When Li interstitial at the Si core of the vacancy-type Frank partial in hexagonal carborundum [P6₃mc, no. 186] (4H polytype, b = 1/4[0001], ξ along ⟨11-20⟩, faulted (0001) plane, lowest-energy core among those searched, 12.3 Å line length per defect) is calculated with DFT-r2SCAN, the distance from Li to its nearest atom (at the core, charge +1) is 2.12 Å, the Löwdin charge of Li (at the core, charge +1) is 0.76 e, the distance of its best site from the core's centre (charge +1) is 1.1 Å and the excess Voronoi volume of its best site in the clean core (charge +1) is 12.2 %.